Computed values

Task: estimate the rev-vdW-DF2 result for the reaction [CH3][N]1[SiH]2[N]([CH3])[C]12[CH3]* → [CH3][N]1[Si]2[N]([CH3])[C]12[CH3]* + H* on Co(0001) (remark: this method missed its lab check; it probably has a faster way to split).
Answer: transition-state energy relative to the adsorbed reactant 0.00 eV and transition-state energy referenced to the vapor-phase reactant -3.41 eV

Task: estimate the BEEF-vdW on rescaled rev-vdW-DF2 geometries result for H diffusion toward the bulk at the Mo/Si-terminated (110) face of MoSi$_2$ in its tetragonal form (initial state: most stable subsurface site down to 2.15 Å, final state: most stable site 2.15–4.3 Å deep, moving atom: the most weakly adsorbed of 5 H per cell (9.3 nm⁻²), others remain adsorbed) (remark: not checked against measurements).
Answer: overall energy barrier without zero-point correction 0.60 eV

Task: estimate the HSE06 on r2SCAN geometries result for MgZnO2 (Pmc21) with Si on 12.5% of the Mg sites (2.6×10²¹ cm⁻³) (ordered alloy, periodic array of neutral dopants, at the undoped r2SCAN lattice, no spin-orbit coupling) (remark: this method missed its lab check).
Answer: calculated Δ(E$_C$ − E$_V$) on doping for the host-like band edges -0.539 eV

Task: estimate the r2SCAN+rVV10 result for the reaction Si-O + HBr → Si-Br + H-O of one molecule with one Si-O bond in hydrogen-free a-SiOC containing 9 at.% carbon (Si$_{42}$C$_{10}$O$_{64}$ cell) (precursor state, intact molecule beside a representative 1.63 Å bond in a 134° Si–O–Si bridge, target Si bound to 4 O, departing O to 2 Si) (remark: the glass is a bond-switching model).
Answer: Si(attacked)–O(leaving) distance 1.63 Å, distance of the molecule's bromine atom from the attacked silicon atom 5.59 Å, d(Br_molecule–H_transferred) 1.43 Å and O(leaving)–H(transferred) distance 6.56 Å

Task: estimate the optB86b-vdW on r2SCAN geometries result for cobalt diffusion via vacancies in Ni$_3$Si (Pm-3m) (substitutional on the Ni site, paired with V_Ni).
Answer: m_Co at the TS 0.49 μ_B

Q: What does r2SCAN give for an In atom (bonded to 4 O and 2 H; to 5 O without the defect; 1.83 Å from the defect) at an O vacancy holding two H (charge 0; as two H on metals; the missing O was bonded to 2 In and 2 Zn; nearest metals Zn at 2.1 Å, Zn at 2.1 Å, In at 2.2 Å, In at 2.8 Å and Zn at 3.2 Å) in amorphous In-Zn-O with In:Zn = 1:5 (remark: such values missed their lab check, which had only other elements; a learned potential made the glass)?
A: The C_Q(¹¹⁵In) is 303 MHz and the η$_Q$ is 0.23.

Task: estimate the r2SCAN ΔSCF on r2SCAN+rVV10 geometries result for a C atom (bonded to 3 H and N; one of 8 alike) of intact adsorbed Hf(NMe2)4 on AlN(10-10), with one F on each top Al and one H on each top N (θ = 1.08 nm⁻²) (remark: not checked against measurements).
Answer: core-level C 1s binding-energy shift relative to C bonded to 3 H and N in gaseous Hf(NMe2)4, a mean over 8 such atoms 0.45 eV, initial-state effect on the C 1s CLBE shift, referenced to C bonded to 3 H and N in Hf(NMe2)4 vapor, mean over 8 such atoms 1.27 eV and C 1s core-level shift, final-state (screening) term, referenced to the average over 8 C bound to 3 H and N in gaseous TDMAH -0.82 eV

Q: What does TASK on r2SCAN geometries give for cerium-doped R3m InGaZnO$_4$ with a dopant concentration of 1.4×10²¹ cm⁻³ (11.1% of the zinc sites) (crystalline, separate Ga and Zn layers, periodic dopants (q = 0), undoped r2SCAN cell, w/o SOC) (remark: the same calculation in HSE06 missed its lab check)?
A: The calculated Δ(E$_C$ − E$_V$) on doping for the host-like band edges is 0.181 eV.

Task: estimate the r2SCAN result for a nitrogen–carbon defect pair (NGe–CGe) in diamond-cubic Ge (Fd-3m) (at the measured lattice, charge -3, C1 symmetry, local vibrational mode: the 4th highest of 5).
Answer: harmonic frequency 422 cm-1, harmonic vibrational frequency with the defect's ¹⁴N replaced by ¹⁵N 420 cm-1 and ω$_{harm}$ (¹²C → ¹³C at the defect's C) 409 cm-1

Q: What does harmonic transition-state theory on optB88-vdW//rev-vdW-DF2 give for SiI$_3$CH$_3$* → SiI$_2$CH$_3$* + I* on the Sc/Si-terminated ScSi(010) surface (lattice constants c < a < b) (remark: the same calculation in rev-vdW-DF2 missed its lab check on barriers; it probably has a faster way to split; an earlier saddle may be higher; a reactant or product has no intact minimum)?
A: The common logarithm of the rate constant of the back reaction in s⁻¹ per site, at 300 °C and unit coverages is -1.9.

Task: estimate the PBEsol result for polar orthorhombic (Pca21) HfO2 with Al on 3.12% of the cation sites and H on 1.56% of the anion sites (stress-free, one quasi-random Hf31AlO63H cell).
Answer: average low-frequency dielectric constant at constant strain 22.3, static k value along the long a-axis at fixed strain 19.7, static dielectric constant along b at fixed strain 24.7 and clamped static relative permittivity along the polar axis c 22.6

Task: estimate the HISS result for an O vacancy with added 2 F near the interface of SiO2 on the polar faces of 4H-SiC (0.7 Å from interface 2 on the amorphous SiO$_2$ side, C-face (000-1) 4H-SiC/SiO$_2$ interface) (remark: one site in one model; not checked against measurements).
Answer: passivation reaction energy referenced to F$_2$ molecules, with the Fermi level at midgap of 4H-SiC (negative = exothermic) -7.42 eV and passivation reaction energy (negative if exothermic) from 2 HF, releasing H2 (Fermi level at mid-gap of 4H-SiC) -1.34 eV

Task: estimate the r2SCAN on HSE06 geometries result for a vacancy–manganese defect pair (VN–MnGa) in wurtzite GaN (charge +3, spin 2, about Cs symmetry, nucleus: Ga with 4 N at 1.92 to 1.95 Å, 3.26 Å from the atom with the most spin, mean of 2 alike) (remark: the isotropic part lacks core polarization; in a test radical the isotropic part was over 25% off the all-electron value).
Answer: isotropic hyperfine parameter a(⁶⁹Ga) 21.1 MHz and dipolar hyperfine coupling T(⁶⁹Ga) (A∥ = A$_{iso}$ + 2T) 1.48 MHz

Q: What does HSE06 on r2SCAN geometries give for an In atom (bonded to 6 O at 2.10 to 2.45 Å) in amorphous oxide with a metal composition of In:Ga:Zn = 2:3:1 (quenched sample no. 6, free of defects) (remark: such values missed their lab check, which had only other elements; a learned potential made the glass)?
A: The C_Q(¹¹⁵In) is -262 MHz.

Q: What does binary-encounter-Bethe (BEB) theory on G0W0 levels//ωB97X-D3(BJ) give for gaseous MePO3H2 (name: methylphosphonic acid) (remark: not checked against measurements)?
A: The electron-impact TICS at 100 eV is 11.1 Å², the electron-impact TICS at 200 eV is 9.29 Å², the electron-impact TICS at 500 eV is 5.68 Å² and the electron-impact TICS at 1000 eV is 3.50 Å².

Task: estimate the HSE06 on r2SCAN geometries result for a Zn atom (bonded to 4 O and 1 H; to 4 O without the defect; 2.22 Å from the defect) at an O vacancy with one H 3.7 Å away (charge +1; as H on metal; the missing O was bonded to 3 In and 2 Zn; the metals nearest to the vacant site are Zn at 2.2 Å, In at 2.2 Å, In at 2.3 Å, In at 2.5 Å and Zn at 2.5 Å) in amorphous oxide with a metal composition of In:Ga:Zn = 2:1:3 (remark: such values missed their lab check; a learned potential made the glass).
Answer: ⁶⁷Zn quadrupolar coupling constant C_Q 20.8 MHz

Q: What does r2SCAN give for an O atom (bonded to 2 In and 2 Zn; 3.92 Å from the defect) at an O vacancy holding two H (charge +2; as one H on metal and a hydroxyl; the missing O was bonded to 1 In and 3 Zn; nearest metals Zn at 1.9 Å, Zn at 2.0 Å, In at 2.2 Å, Zn at 2.2 Å and Zn at 2.8 Å) in amorphous In-Zn oxide (In:Zn = 1:2) (remark: not checked against measurements; a learned potential made the glass; without the cell's charged background, about 0.2 eV higher per unit of positive charge; with the core hole its sign may differ)?
A: The O 1s binding energy shift in the initial-state approximation, relative to the O mean in the pristine film is -0.62 eV and the defect-induced initial-state shift in the O 1s binding energy of the same atom is -0.04 eV.

Q: What does r2SCAN+rVV10 give for a free-standing (100) film of 6 cation layers cut from monoclinic (P21/c) HfO2 (with 1 × (3 O replaced by 2 N) on each face per 27 Å² cell) (remark: not checked against measurements)?
A: The average cation Bader charge in cation layer 1 from the surface (averaged over both surfaces) is 2.37 e, the average cation Bader charge in cation layer 2 from the surface (averaged over both surfaces) is 2.57 e and the average cation Bader charge in cation layer 3 from the surface (averaged over both surfaces) is 2.65 e.

Task: estimate the RPBE ΔSCF on r2SCAN+rVV10 geometries result for an O atom (in C2H5O; bonded to C, and to 3 Ti of the surface) of reacted EtOH (split into C2H5O (on Ti) and H (on Ti)) on uncovered (0001) face of titanium (θ = 0.84 nm⁻²) (remark: its lab check passed, but had no case like this; other products may be lower).
Answer: O 1s core-level binding energy relative to E$_F$ (calibrated against one experimental peak) 532.29 eV

Task: estimate the optB88-vdW//rev-vdW-DF2 result for the reaction Ru(dmpd)2* → Ru(CH3C(CH2)CHC(CH2)CH2)(dmpd)* + H* on Ru(10-15) precovered with 5.9 O per nm² (1.69 nm² cell, dmpd: 2,4-dimethylpentadienyl) (remark: the same calculation in rev-vdW-DF2 missed its lab check on clean surfaces' barriers; the layer rearranges into a higher form than its reference, and a lower one may exist; the search may have missed a lower arrangement of the layer).
Answer: transition-state energy relative to the adsorbed reactant 0.61 eV and transition-state energy referenced to the vapor-phase reactant -2.11 eV

Task: estimate the PBEsol result for the band of the antisymmetric C-H stretch of CH3 bonded to O (mixed with the symmetric C-H stretch of CH3 bonded to C; 2 modes per cell) at the reacting site after the step Si-H* + Hf(MeCp)2Me(OMe) → Si-Hf(MeCp)2(OMe)* + CH4 on hydrogen-terminated silicon (100)-(2×1) with one hydrogen atom at each end of every dimer (cell area 1.2 nm²) (remark: the product may have lower forms).
Answer: intensity-weighted average harmonic wavenumber 2957 cm-1

Q: What does HSE06 give for a phosphorus interstitial ($\mathrm{P_{i}}$) in orthorhombic YF$_3$ (remark: a lower state may be missing; a further charge may be stable; this method missed its lab check)?
A: The upper limit of the stable charge-state range is 5 e.

Q: What does r2SCAN+rVV10 give for the band of the torsion of OH bonded to Si (mixed with the bend of MoH bonded to two N and O; the 2nd highest in wavenumber of 3 such; one mode per cell) at the reacting site after the step O-Mo(NMe2)3* → O-MoH(NMe2)2* + MeN=CH2 (earlier: Mo(NMe2)4 binds at O-H and loses NMe2 as HNMe2) on low-cristobalite SiO$_2$(101) (single-silanol coverage: 4.9 nm⁻²) (cell area 1.6 nm²) (remark: the product may have lower forms)?
A: The contrib. of named motion to band is 45 %.

Q: What does HISS give for a Ge dangling bond (backed by two Ge and one O) near the interface of Al2O3 on Ge(001) (0.9 Å into the Ge from interface 1, the upper (001) face of Ge against Al2O3, total charge 0, reaction: Ge• + HCl → Ge-Cl + H) (remark: one path at one site in one model; not checked against measurements)?
A: The reaction energy from isolated reactants to isolated products is 1.24 eV.